Computed values

DFT-HSE06 predicts that a vacancy of La next to a vacancy of O in rhombohedral LaAlO3 (R-3c) (in its lowest form at each charge) (remark: rough, as the host's stress is far from linear; not checked against measurements) has a relaxation volume (charge -1, Fermi level at the valence band top) of -0.9 Å³, a relaxation volume (charge -1, Fermi level at the conduction band bottom) of 0.5 Å³, a slope of the formation energy with tensile biaxial strain in the (001) plane (charge -1, Fermi level at the valence band top) of 94 meV/%, a slope of the formation energy with tensile strain under uniaxial stress along [100] (charge -1, Fermi level at the valence band top, minimum over orientations) of -41 meV/% and a slope of the formation energy with tensile strain under uniaxial stress along [100] (charge -1, Fermi level at the valence band top, maximum over orientations) of 52 meV/%.
DFT-HSE06 gives Y on Zr's site in ZrSiO4 (I41/amd) (in its lowest form at each charge) (remark: not checked against measurements) a relaxation volume (charge -1, Fermi level at the valence band top) of 8.6 Å³, a relaxation volume (charge -1, Fermi level at the conduction band bottom) of 4.2 Å³, a slope of the formation energy with tensile biaxial strain in the (001) plane (charge -1, Fermi level at the valence band top) of -154 meV/% and a slope of the formation energy with tensile strain under uniaxial stress along [100] (charge -1, Fermi level at the valence band top) of -74 meV/%.
DFT-r2SCAN gives S migration by the interstitial mechanism in Mo (Im-3m) (at the highest saddle for diffusion in three dimensions, S next to 6 Mo) (remark: rough, from a coarse k-mesh) a relaxation volume of 18.7 Å³.
DFT-r2SCAN gives a vacancy on the Si sublattice in hexagonal titanium silicide (Ti₅Si₃) (P6₃/mcm) a relaxation volume (144-site supercell) of -4.1 Å³.
HSEsol predicts that Y on the Sn site in rutile SnO₂ (P4₂/mnm) (in its lowest form at each charge) (remark: not checked against measurements) has a relaxation volume (charge +1, Fermi level at the valence band top) of 10.6 Å³ and a relaxation volume (charge +1, Fermi level at the conduction band bottom) of 19.1 Å³.
DFT-PBEsol predicts that Ta on Al's site in Al (Fm-3m) (remark: this method missed its lab check) has a relaxation volume of -0.2 Å³, a slope of the formation energy with tensile biaxial strain in the (111) plane of 1 meV/% and a slope of the formation energy with tensile strain under uniaxial stress along [100] of 0 meV/%.
DD-r2SCAN predicts that Ru on the Si site in 4H-SiC (in its lowest form at each charge) (remark: not checked against measurements) has a relaxation volume (charge 0) of 5.2 Å³, a slope of the formation energy with tensile biaxial strain in the (001) plane (charge 0) of -136 meV/% and a slope of the formation energy with tensile strain under uniaxial stress along [100] (charge 0) of -54 meV/%.
DD-r2SCAN gives F on O's site next to interstitial H in MgO (Fm-3m) (in its lowest form at each charge) (remark: not checked against measurements) a relaxation volume (charge 0) of 10.8 Å³, a slope of the formation energy with tensile biaxial strain in the (001) plane (charge 0) of -171 meV/%, a slope of the formation energy with tensile strain under uniaxial stress along [110] (charge 0, minimum over orientations) of -118 meV/% and a slope of the formation energy with tensile strain under uniaxial stress along [110] (charge 0, maximum over orientations) of -42 meV/%.